{"compound": "cubic BiLa", "space_group": "Fm-3m", "system": "Bi 4f core level, reference: bismuth, in space group 166", "method": "r2SCAN meta-GGA", "core-electron binding energy (CEBE) measured from the Fermi level [eV]": 156.05, "core-level shift (CLS) [eV]": -0.95, "initial-state component of the XPS chemical shift [eV]": -1.15, "screening correction to the initial-state core-level shift [eV]": 0.20}
{"compound": "tetragonal LiGeBO4", "space_group": "I-4", "method": "r2SCAN meta-GGA", "gravimetric heat capacity at constant volume (298 K) [J/g·K]": 0.687}
{"compound": "hexagonal NbNaSe2", "space_group": "P6_3/mmc", "method": "r2SCAN meta-GGA", "mean energy of the longitudinal polar phonons [meV]": 25}
{"compound": "monoclinic Ca5B3O9F", "space_group": "Cm", "system": "holes", "method": "HSE06 + SOC", "thermopower S with 1e+18 carriers/cm³ at 900 K [μV K⁻¹]": 790, "thermopower S with 1e+19 carriers/cm³ at 900 K [μV K⁻¹]": 591, "thermopower S with 1e+20 carriers/cm³ at 900 K [μV K⁻¹]": 392, "thermopower S with 1e+21 carriers/cm³ at 900 K [μV K⁻¹]": 192}
{"compound": "monoclinic RuMgO4", "space_group": "P2/c", "system": "calculated at 300 K", "method": "r2SCAN meta-GGA", "median vg (heat carriers, lowest-κ direction) [km s⁻¹]": 2.3, "median lifetime of heat-carrying phonons along the direction of lowest thermal conductivity [ps]": 6.9}
{"compound": "monoclinic MgCuYSe3", "space_group": "P2_1/m", "method": "HSE06 + SOC", "number density of carriers of each sign without doping at 900 K [cm⁻³]": 5.4e+15}
{"compound": "hexagonal Al12CaO19", "space_group": "P6_3mc", "method": "r2SCAN meta-GGA", "frequency of the highest polar LO mode [cm-1]": 923}
{"compound": "rhombohedral CeCrB2O6", "space_group": "R-3", "method": "r²SCAN+U", "one-dimensional rms displacement of Ce atoms at 0 K [Å]": 0.036, "one-dimensional rms displacement of Cr atoms at 0 K [Å]": 0.036, "one-dimensional rms displacement of B atoms at 0 K [Å]": 0.052, "one-dimensional rms displacement of O atoms at 0 K [Å]": 0.057}
{"compound": "monoclinic VScLa2O6", "space_group": "P2_1/c", "method": "r²SCAN+U", "vibrational Helmholtz energy A_vib at 50 K [meV/atom]": 59, "vibrational Helmholtz energy A_vib at 100 K [meV/atom]": 57, "vibrational Helmholtz energy A_vib at 200 K [meV/atom]": 47, "vibrational Helmholtz energy A_vib at 298 K [meV/atom]": 30, "vibrational Helmholtz energy A_vib at 600 K [meV/atom]": -63, "vibrational Helmholtz energy A_vib at 1000 K [meV/atom]": -242}
{"compound": "orthorhombic SnCu2S3", "space_group": "Cmc2_1", "method": "r²SCAN + SOC", "remark": "The undoped crystal's own electrons and holes change the coefficient by 10 μV/K or more up to 10¹⁹ per cm³ at 300 K, up to 10²⁰ at 600 K and up to 10²⁰ at 900 K, and the second set's often at heavier doping and lower temperature too. Those values, of which some even have their sign reversed, hang on the gap, and on giving electrons and holes the same relaxation time. r2SCAN usually makes a gap too narrow. HSE06 gives these bands a gap of 0.70 eV", "c-axis electrical conductivity per relaxation time σ/τ of the undoped material at room temperature [×10¹⁸ per Ω m s]": 0.64, "c-axis electrical conductivity per relaxation time σ/τ of the undoped material at 600 K [×10¹⁸ per Ω m s]": 2.1, "c-axis electrical conductivity per relaxation time σ/τ of the undoped material at 900 K [×10¹⁸ per Ω m s]": 4.2}
{"compound": "tetragonal TlPt5As", "space_group": "P4/mmm", "system": "holes", "method": "HSE06 + SOC", "thermopower S with 1e+18 carriers/cm³ at room temperature [μV K⁻¹]": -2, "thermopower S with 1e+19 carriers/cm³ at room temperature [μV K⁻¹]": -2, "thermopower S with 1e+20 carriers/cm³ at room temperature [μV K⁻¹]": -1, "thermopower S with 1e+21 carriers/cm³ at room temperature [μV K⁻¹]": 3}
{"compound": "hexagonal BaO", "space_group": "P6_3/mmc", "method": "r2SCAN meta-GGA", "mean force-constant self-term for Ba [N/m]": 89, "mean force-constant self-term for O [N/m]": 57}
{"compound": "Li3SbO4", "space_group": "P2/c", "system": "electrons", "method": "r²SCAN + SOC", "thermopower S with 1e+18 carriers/cm³ at room temperature [μV K⁻¹]": -424, "thermopower S with 1e+19 carriers/cm³ at room temperature [μV K⁻¹]": -232, "thermopower S with 1e+20 carriers/cm³ at room temperature [μV K⁻¹]": -80}
{"compound": "InAs", "system": "calculated at 600 K", "method": "r²SCAN+rVV10", "median mean free path of heat carriers [nm]": 170, "median heat-carrier speed [km s⁻¹]": 2.2, "median relaxation time of heat-carrying phonons [ps]": 69}
{"compound": "Ge2SeS", "space_group": "P21/m", "method": "r²SCAN + SOC", "remark": "The undoped crystal's own electrons and holes change the coefficient by 10 μV/K or more up to 10¹⁸ per cm³ at 900 K, and the second set's often at heavier doping and lower temperature too. Those values hang on the gap, and on giving electrons and holes the same relaxation time. r2SCAN usually makes a gap too narrow. HSE06 gives these bands a gap of 1.52 eV", "undoped thermopower at 600 K with ∇T along the direction of best electrical conduction [μV K⁻¹]": -475, "undoped thermopower at 900 K with ∇T along the direction of best electrical conduction [μV K⁻¹]": -370, "thermoelectric power of the undoped crystal along its second-best conducting axis at 600 K [μV K⁻¹]": -671, "thermoelectric power of the undoped crystal along its second-best conducting axis at 900 K [μV K⁻¹]": -474, "Seebeck coefficient α without doping (third most conductive axis, T = 600 K) [μV K⁻¹]": -225, "Seebeck coefficient α without doping (third most conductive axis, T = 900 K) [μV K⁻¹]": -83}
{"compound": "tetragonal PtEu2BaO5", "space_group": "P-4b2", "method": "r2SCAN meta-GGA", "one-dimensional rms displacement of Ba atoms at 0 K [Å]": 0.038, "one-dimensional rms displacement of Eu atoms at 0 K [Å]": 0.032, "one-dimensional rms displacement of Pt atoms at 0 K [Å]": 0.028, "one-dimensional rms displacement of O atoms at 0 K [Å]": 0.063}